Simulation summary

[rev-vdW-DF2 on r²SCAN+rVV10 geometries] a-MgAl2O4, one triplet O2 molecule, at the limiting aperture of a single model cell, centered 1.05 Å from the closest atom of the undeformed glass, with a nearest contact of 2.02 Å from diffusant O to network Al (remark: not checked against measurements; a learned potential made the glass; bonds of the glass change; the search can miss sites where the gas takes an electron or reacts; for the intact gas, which may also react with the glass; what the saddle joins is unconfirmed; the gas is partly an ion, which semilocal DFT favours; some of the gas's spin passes to the glass; another electronic state may be lower; a lower path may be missing; the top is approximate, as no saddle converged): permeation activation energy EP (maximum along the most favorable pathway through the glass, measured from the free gas) = 3.28 eV, diffusion barrier (highest point on the lowest-barrier path through the glass, relative to the lowest-energy site) = 1.84 eV
[rev-vdW-DF2 on r²SCAN+rVV10 geometries] a-Nb2O5, one N2 molecule, at one cell's bottleneck, in a ring of 6 Nb and 6 O atoms, centred 2.14 Å from the nearest atom of the undisturbed glass, closest contact N to O 2.55 Å (remark: not checked against measurements; a learned potential made the glass; bonds of the glass change): permeation activation energy EP (maximum along the most favorable pathway through the glass, measured from the free gas) = 0.89 eV, diffusion barrier (highest point on the lowest-barrier path through the glass, relative to the lowest-energy site) = 1.21 eV
[PBE0-D3(BJ) on r²SCAN+rVV10 geometries] amorphous WO3, one Ar atom (remark: not checked against measurements; a learned potential made the glass; its cells are open ones, with large voids; in some cells one of the path's saddles is unconfirmed, so the barrier may be too low, or a lower path may be missing, or the top is approximate, as no saddle converged): energy barrier for permeation from the gas phase to the highest saddle point on the most favourable path through the glass, median across 3 simulation cells = -0.09 eV
[PBE0-D3(BJ) on r²SCAN+rVV10 geometries] a-GeS2, one Kr atom, at the limiting aperture of a single model cell, centered 1.94 Å from the closest atom of the undeformed glass, with a nearest contact of 3.22 Å from diffusant Kr to network S (remark: not checked against measurements; a learned potential made the glass): permeation activation energy EP (maximum along the most favorable pathway through the glass, measured from the free gas) = 0.94 eV, diffusion barrier (highest point on the lowest-barrier path through the glass, relative to the lowest-energy site) = 1.10 eV
[rev-vdW-DF2 on r²SCAN+rVV10 geometries] a-InGaZnO4, one Ne atom, at one cell's bottleneck, in a ring of 2 Ga, 2 In, 1 Zn and 5 O atoms, centred 1.46 Å from the nearest atom of the undisturbed glass, closest contact Ne to O 2.22 Å (remark: not checked against measurements; a learned potential made the glass; bonds of the glass change; the top is approximate, as no saddle converged): permeation activation energy EP (maximum along the most favorable pathway through the glass, measured from the free gas) = 2.69 eV, diffusion barrier (highest point on the lowest-barrier path through the glass, relative to the lowest-energy site) = 2.18 eV
[r²SCAN+rVV10] a-TiSi2O6, one Ar atom, at one cell's bottleneck, in a ring of 3 Ti, 4 Si and 7 O atoms, centred 2.19 Å from the nearest atom of the undisturbed glass, closest contact Ar to O 2.59 Å (remark: not checked against measurements; a learned potential made the glass): permeation activation energy EP (maximum along the most favorable pathway through the glass, measured from the free gas) = 1.45 eV, zero-point contribution to the permeation barrier = 0.03 eV
[r²SCAN on r²SCAN+rVV10 geometries] amorphous GeSe2, one CO molecule, at one cell's bottleneck, centred 1.98 Å from the nearest atom of the undisturbed glass, closest contact O to Se 2.93 Å (remark: not checked against measurements; a learned potential made the glass): permeation activation energy EP (maximum along the most favorable pathway through the glass, measured from the free gas) = 0.79 eV, diffusion barrier (highest point on the lowest-barrier path through the glass, relative to the lowest-energy site) = 0.75 eV
[r²SCAN+rVV10] a-Y2Si2O7, one N2 molecule (remark: not checked against measurements; a learned potential made the glass; in some cells a lower path may be missing): energy barrier for permeation from the gas phase to the highest saddle point on the most favourable path through the glass, median across 5 simulation cells = 3.22 eV, E_perm incl. ZPE (top of easiest path through the glass vs. free gas, median of 5 cells) = 3.29 eV, median migration energy Em of 5 model cells (deepest site to the peak of the lowest-barrier path across the glass) = 2.74 eV, median ZPE-corrected diffusion barrier over 5 cells, from the most stable site to the highest point of the easiest path through the amorphous network = 2.74 eV
[r²SCAN+rVV10] amorphous Sc2O3, one Ar atom, at one cell's bottleneck, centred 1.19 Å from the nearest atom of the undisturbed glass, closest contact Ar to Sc 2.52 Å (remark: not checked against measurements; a learned potential made the glass; bonds of the glass change; what the saddle joins is unconfirmed; a lower path may be missing; the top is approximate, as no saddle converged): permeation activation energy EP (maximum along the most favorable pathway through the glass, measured from the free gas) = 5.05 eV, diffusion barrier (highest point on the lowest-barrier path through the glass, relative to the lowest-energy site) = 3.54 eV, zero-point contribution to the permeation barrier = 0.03 eV